Computed values

Measurements on Mn5SiC (Cmc21) find a density of 6.67 g/cm³ (X-ray density, X-ray diffraction). r2SCAN meta-GGA gives Mn5SiC [Cmcm] a mass per unit volume of 6.69 g/cm³, an energy relative to competing phases of 15 meV atom⁻¹, an energy of cohesion of 4.24 eV/atom and a density of states at the Fermi level of 0.56 per eV per atom.
r2SCAN meta-GGA predicts that Zr2TaTe6 [P-31m] (no spin) has a mass per unit volume of 6.75 g/cm³, an energy of cohesion of 4.47 eV/atom and a density of states at the Fermi level of 0.454 per eV per atom.
r2SCAN meta-GGA predicts that ScFe2Si2 [I4/mmm] has a mass per unit volume of 4.92 g/cm³, an energy relative to competing phases of 30 meV atom⁻¹, an energy of cohesion of 5.08 eV/atom and a density of states at the Fermi level of 0.35 per eV per atom.
r2SCAN+rVV10 predicts that Hg2Cd2ZnTe5 [C2] has a mass per unit volume of 6.65 g/cm³, an energy relative to competing phases of 5 meV atom⁻¹ and an energy of cohesion of 2.21 eV/atom.
r2SCAN meta-GGA predicts that Ni2PtGa [P4/mmm] (no spin) has a mass per unit volume of 12.76 g/cm³, an energy of cohesion of 4.83 eV/atom and a density of states at the Fermi level of 1.238 per eV per atom.
As measured, Pt3Si (α, low-temperature, GePt3 type, C2/m) has a density of 17.56 g/cm³. r2SCAN meta-GGA gives Pt3Si [Pm-3m] a mass per unit volume of 17.44 g/cm³, an energy relative to competing phases of 293 meV atom⁻¹, an energy of cohesion of 5.74 eV/atom and a density of states at the Fermi level of 0.34 per eV per atom.
r2SCAN meta-GGA predicts that YSc(PO4)2 [I-4m2] has a mass per unit volume of 3.98 g/cm³, an energy relative to competing phases of 21 meV atom⁻¹ and an energy of cohesion of 6.35 eV/atom.
r2SCAN+U predicts that CaV3O8 [C2/m] has a mass per unit volume of 3.34 g/cm³ and an energy relative to competing phases of 18 meV atom⁻¹.
In the lab, ThCr2Si2 (I4/mmm) shows a density of 7.53 g/cm³ (ThCr2Si2 type, X-ray density, X-ray diffraction). r2SCAN meta-GGA predicts that ThCr2Si2 [I4/mmm] has a mass per unit volume of 7.25 g/cm³, an energy relative to competing phases of -164 meV atom⁻¹, an energy of cohesion of 5.02 eV/atom and a density of states at the Fermi level of 0.33 per eV per atom.
Experimentally, Li3Al(BO3)2 (P-1) has a density of 2.388 g/cm³ (calculated from X-ray cell, X-ray diffraction). r2SCAN meta-GGA gives Li3Al(BO3)2 [P-1] a mass per unit volume of 2.41 g/cm³, an energy relative to competing phases of 16 meV atom⁻¹ and an energy of cohesion of 5.83 eV/atom.
r2SCAN meta-GGA predicts that V6W3Mo [P21/m] has a mass per unit volume of 11.12 g/cm³, an energy relative to competing phases of 6 meV atom⁻¹, an energy of cohesion of 5.83 eV/atom and a density of states at the Fermi level of 0.87 per eV per atom.
In the lab, LiOH (P4/nmm) shows a density of 1430 kg/m³, or 1.43 g/cm³ and a cohesive energy of 1111.1 kJ/mol (298 K). r2SCAN+rVV10 gives LiOH [P4/nmm] a mass per unit volume of 1.56 g/cm³ and an energy of cohesion of 3.93 eV/atom.
r2SCAN meta-GGA gives Ca2GaGeN [P21/m] a mass per unit volume of 3.88 g/cm³, an energy relative to competing phases of 103 meV atom⁻¹, an energy of cohesion of 3.88 eV/atom and a density of states at the Fermi level of 0.17 per eV per atom.
r2SCAN meta-GGA gives Ge3Te4 [R-3m] a mass per unit volume of 6.16 g/cm³, an energy relative to competing phases of 50 meV atom⁻¹ and a density of states at the Fermi level of 0.60 per eV per atom.
r2SCAN meta-GGA predicts that SrAl2Se4 [Cccm] has a mass per unit volume of 4.00 g/cm³, an energy relative to competing phases of -80 meV atom⁻¹ and an energy of cohesion of 4.20 eV/atom.
Experimentally, Ni3Si (Pm-3m) has a density of 7.91 g/cm³ (X-ray). r2SCAN meta-GGA gives Ni3Si (trinickel silicide) [Pm-3m] a mass per unit volume of 8.13 g/cm³, an energy relative to competing phases of -16 meV atom⁻¹ and a density of states at the Fermi level of 0.51 per eV per atom.
r2SCAN+rVV10 gives RbGaSn [P63/mmc] a mass per unit volume of 4.40 g/cm³, an energy relative to competing phases of 23 meV atom⁻¹ and an energy of cohesion of 2.71 eV/atom.
r2SCAN meta-GGA predicts that Sr2FeN2 [C2/m] has a mass per unit volume of 4.70 g/cm³, an energy relative to competing phases of 14 meV atom⁻¹ and an energy of cohesion of 4.30 eV/atom.
r2SCAN meta-GGA gives Sr4Ti3O10 [I4/mmm] a mass per unit volume of 5.06 g/cm³, an energy relative to competing phases of -1 meV atom⁻¹ and an energy of cohesion of 6.32 eV/atom.
When Cu2MnSnS4 (I-42m) is measured, the density is 4.38 g/cm³ (tetragonal). r2SCAN+U gives stannite copper manganese tin sulfide [I-42m] a mass per unit volume of 4.31 g/cm³.
r2SCAN meta-GGA predicts that BaSi7P10 [P1] has a mass per unit volume of 2.87 g/cm³, an energy relative to competing phases of -41 meV atom⁻¹ and an energy of cohesion of 4.18 eV/atom.
r2SCAN meta-GGA gives ZrMn6Ga2Sn4 [P6/mmm] a mass per unit volume of 7.37 g/cm³, an energy relative to competing phases of 13 meV atom⁻¹, an energy of cohesion of 3.56 eV/atom and a density of states at the Fermi level of 0.46 per eV per atom.
When Mn4N (Pm-3m) is measured, the density is 6.76 g/cm³ (X-ray). r2SCAN meta-GGA gives antiperovskite Mn4N [Pm-3m] a mass per unit volume of 6.20 g/cm³, an energy relative to competing phases of -17 meV atom⁻¹, an energy of cohesion of 3.85 eV/atom and a density of states at the Fermi level of 0.44 per eV per atom.
r2SCAN meta-GGA gives Na4CaUO6 [Fdd2] a mass per unit volume of 4.81 g/cm³ and an energy of cohesion of 5.07 eV/atom.